With DFT (PBEsol), we obtain for monoclinic Cd3PBrI2 (Pm) a min. optical phonon freq. at Γ (imag. as negative) of 23.64 1/cm.
Calculations on trigonal Ga6P2AsSb3 (P3m1) (+1.2% uniaxial strain along [0001]) with PET-MAD-S 1.6 (machine-learned potential) yield a min. optical phonon freq. at Γ (imag. as negative) of 34.93 1/cm.
Calculations on trigonal Cd5SnS5Te (P3m1) with HSE06 hybrid DFT yield a min. optical phonon freq. at Γ (imag. as negative) of 11.67 1/cm.
With Stillinger-Weber (force field), we obtain for Cd3ZnSe3Te (Pm) (-2.4% biaxial strain in the (010) plane, other dimensions held) a min. optical phonon freq. at Γ (imag. as negative) of 69.09 1/cm.
Calculations on monoclinic Cs2SrMg2S4 (C2/m) (+1.6% biaxial strain in the (001) plane) with r2SCAN meta-GGA yield a min. optical phonon freq. at Γ (imag. as negative) of 37.22 1/cm.
Calculations on VZn3 (Fm-3m) with DFT (PBEsol) yield a min. optical phonon freq. at Γ (imag. as negative) of 160.1 1/cm.
Calculations on orthorhombic Hf4Nb4InSn (Cmmm) with DFT (PBEsol) yield a min. optical phonon freq. at Γ (imag. as negative) of 69.41 1/cm.
With SevenNet-l3i5 (machine-learned potential), we obtain for zinc-blende beryllium selenide (+2.4% biaxial strain in the (111) plane) a min. optical phonon freq. at Γ (imag. as negative) of 437.5 1/cm.
With r2SCAN meta-GGA, we obtain for TaNbAs4 (Cm) (-1.5% uniaxial strain along [001]) a min. optical phonon freq. at Γ (imag. as negative) of 133.5 1/cm.
Calculations on rhombohedral CrMo3Ru2 (R-3m) (-2.4% biaxial strain in the (11-20) plane) with r2SCAN meta-GGA yield a min. optical phonon freq. at Γ (imag. as negative) of 72.31 1/cm.
With HISS, we obtain for tetragonal SrCuSeF (P4/nmm) (+2% uniaxial strain along [110], other dimensions held) a min. optical phonon freq. at Γ (imag. as negative) of 60.10 1/cm.
Calculations on MnP-type platinum monogermanide (+0.75% biaxial strain in the (100) plane) with DFT (PBEsol) yield a min. optical phonon freq. at Γ (imag. as negative) of 46.22 1/cm.